First-principles data

Task: estimate the rev-vdW-DF2 result for the band of the antisymmetric Si-N stretch of NH bonded to two Si (the lower in wavenumber of 2 such; one mode per cell) at the reacting site after the step N-H* + Si(nPr)Cl3 → N-Si(nPr)Cl2* + HCl on β-Si3N4(0001) with 6.0 NH2 and 6.0 NH per nm² (1.5 nm² cell) (remark: the product may have lower forms).
Answer: mean bond distance of the stretching bonds 1.721 angstrom

Task: estimate the rev-vdW-DF2 result for the band of the Si-O stretch of OH bonded to Si (mixed with the bend of OH bonded to Si; motion of the slab's own bonds; one mode per cell) at the reacting site before the step Hf-O-H* + Zr(NMe2)4 → Hf-O-Zr(NMe2)3* + HNMe2 (earlier: HfCl4 binds at O-H and loses Cl as HCl, then H2O replaces the grafted group's Cl with OH, releasing HCl (three times)) on α-cristobalite SiO2(101) with 4.9 single silanols per nm² (1.6 nm² cell).
Answer: mean bond distance of the stretching bonds 1.628 angstrom

Task: estimate the rev-vdW-DF2 result for the band of the Si-Cl stretch of Cl bonded to Si (one mode per cell) at the reacting site after the step SnCl4(g) → SnCl3* + Cl* (at two bonded surface atoms (bare Si and bare Si)) on otherwise H-covered Si(110) (1.3 nm² cell) (remark: the product may have lower forms).
Answer: mean bond distance of the stretching bonds 2.097 angstrom

Q: What does r2SCAN+rVV10 give for the band of the O-H stretch of hydrogen-bonded OH bonded to two Hf (the lower in wavenumber of 2 such; one mode per cell) at the reacting site before the step O-H* + O-MoO2Cl* → (O)2MoO2* + HCl (earlier: MoO2Cl2 binds at O-H and loses Cl as HCl) on hydroxylated m-HfO2(-111) with 2.3 terminal and 2.3 bridging OH groups per nm² (1.3 nm² cell) (remark: other bonds also changed, which the equation doesn't show)?
A: The mean bond distance of the stretching bonds is 0.990 angstrom, the bond-projected interatomic force constant in Cartesian coordinates is 36.7 eV/Å² and the H-bond length d(H···O) is 1.78 angstrom.